Computed values

* cubic TcCuO4 (space group Fd-3m): r2SCAN+U+rVV10 formation enthalpy -1.28 eV/atom
* orthorhombic Al5ZnRu3 (space group Fdd2): DFT-r2SCAN formation enthalpy -0.63 eV/atom
* tetragonal CaBa2Si2O5Br4 (space group P42_12): DFT-r2SCAN formation enthalpy -2.84 eV/atom
* monoclinic Ta8Hf2Sc5CuO32 (space group P2): DFT-HSE06 formation enthalpy -3.18 eV/atom
* MnCrHfO7 (space group P-3): r2SCAN+U+rVV10 formation enthalpy -2.30 eV/atom
* monoclinic Cd5K10OTe9 (space group C2/m): r2SCAN+rVV10 formation enthalpy -1.03 eV/atom
* tetragonal Ni16Ta6Ge3Si4 (space group I4/mmm): DFT-r2SCAN formation enthalpy -0.51 eV/atom
* trigonal GaBa2LiO4 (space group P3_221): DFT-r2SCAN formation enthalpy -2.56 eV/atom
* monoclinic Ta2Hf4Cs2N9 (space group C2/m): r2SCAN+rVV10 formation enthalpy -1.50 eV/atom
* tetragonal Co2Mg7O9 (space group I4/mmm): r2SCAN+U formation enthalpy -2.65 eV/atom
* monoclinic Zr4BaN6 (space group P2_1/m): DFT-r2SCAN formation enthalpy -1.75 eV/atom
* cubic Bi6Ba4O19 (space group I23): DFT-r2SCAN formation enthalpy -1.61 eV/atom